DFT results

Task: estimate the a learned potential, harmonic, on a structure that the potential relaxed and DFT didn't result for Ni$_8$CrNb$_{15}$O$_{48}$ (P1) (element: Cr).
Answer: MLIP-predicted lowest ω$_{opt}$(Γ) (< 0 if imaginary) 78 1/cm, maximum phonon frequency at Γ from a machine-learned interatomic potential (no NAC) 887 1/cm, phonon ω$_{min}$ over cell-doubling q (ML potential, < 0 if imaginary) -48 1/cm, MLIP minimum phonon frequency ω$_{min}$ (negative if imaginary, otherwise 0) -48 1/cm and phonon ω$_{max}$ (MLIP) 890 1/cm